Calculated properties

Calculations on the tungsten molybdenum silicide W2MoSi6 in C2/m (uniaxial strain ∥ [001]: -1.2%) with PBE yield a N(E) within ~0.2 eV of EF of 0.093 states/eV per atom, a total energy per atom referenced to zero strain of 2.426 meV/atom and a uniaxial tensile stress (negative in compression) of -4.500 GPa. With WC, we obtain for the zirconium platinum silicide ZrPt3Si4 in Pm a N(E) within ~0.2 eV of EF of 0.509 states/eV per atom. With AM05, we obtain for B2 CuPd in Pm-3m (-1% biaxial strain in the (001) plane) (remark: doubtful) a N(E) within ~0.2 eV of EF of 0.658 states/eV per atom. With LAK, we obtain for the titanium molybdenum nitride TiMoN in I-4m2 a N(E) within ~0.2 eV of EF of 0.445 states/eV per atom. With WC, we obtain for the hafnium selenide HfSe2 in Fm-3m a N(E) within ~0.2 eV of EF of 0.297 states/eV per atom and a Fermi-surface average of vF of 5.376 10⁵ m/s. With r2SCAN+rVV10, we obtain for AsVSe4 in P-6m2 a N(E) within ~0.2 eV of EF of 0.219 states/eV per atom, a spin polarisation in the vicinity of the Fermi level of 1.58 % and a maximum site-projected spin moment of 1.139 μ_B. Calculations on PdAuSn8 in C222 with revTPSS (remark: doubtful) yield a N(E) within ~0.2 eV of EF of 0.437 states/eV per atom. Calculations on NbMoS2Se2 in P-6m2 with PBE+D3(BJ) yield a N(E) within ~0.2 eV of EF of 0.472 states/eV per atom. Calculations on a sheet of Mo2ReS5Se with PBEsol (remark: doubtful: the average over energy may be far from the value at the Fermi level itself, and can even change the other way) yield a N(E) within ~0.2 eV of EF of 0.462 states/eV per atom. Calculations on the platinum palladium silicide PtPdSi2 in Pmn2_1 (biaxially strained by +1% in the (010) plane) with LDA yield a N(E) within ~0.2 eV of EF of 0.255 states/eV per atom, a total energy per atom referenced to zero strain of 2.821 meV/atom and a mean in-plane stress (negative in compression) of 3.126 GPa. With PBEsol, we obtain for the vanadium molybdenum oxide VMoO5 in I4mm (cell parameters taken from HfMoO5) a N(E) within ~0.2 eV of EF of 0.386 states/eV per atom. Calculations on B4NAsSb2 in R3m with PBE yield a N(E) within ~0.2 eV of EF of 0.095 states/eV per atom. With AM05, we obtain for Pd in Fm-3m a N(E) within ~0.2 eV of EF of 2.133 states/eV per atom, a Fermi-surface average of vF of 2.971 10⁵ m/s, a G_VRH of 53.05 GPa, an isotropic Young's modulus in the Voigt–Reuss–Hill (VRH) scheme of 146.5 GPa, an elastic stiffness coefficient c11 of 244.6 GPa and an elastic stiffness coefficient c12 of 184.2 GPa. Experiment gives it a shear modulus of 44.1 GPa (polycrystal, 293 K), a Young's modulus of 112 GPa, a C11 of 227.1 GPa (fcc, 298 K) and a C12 of 176 GPa (cubic, single crystal). With PBEsol, we obtain for AgCo intermetallic in P-6m2 (cell parameters taken from RhCo) (remark: doubtful) a N(E) within ~0.2 eV of EF of 1.164 states/eV per atom and a spin polarisation in the vicinity of the Fermi level of -73.43 %. Calculations on ordered RuP0.5As0.5 in Pmc2_1 (strained +4.5% in shear between [010] and [001]) with TPSS yield a N(E) within ~0.2 eV of EF of 0.537 states/eV per atom. Calculations on the tantalum niobium nitride TaNb2N3 in Cm (+1.5% [010] uniaxial strain, lateral dimensions fixed) with PBEsol yield a N(E) within ~0.2 eV of EF of 0.089 states/eV per atom, a total energy per atom referenced to zero strain of 4.150 meV/atom and a uniaxial tensile stress (negative in compression) of 8.703 GPa.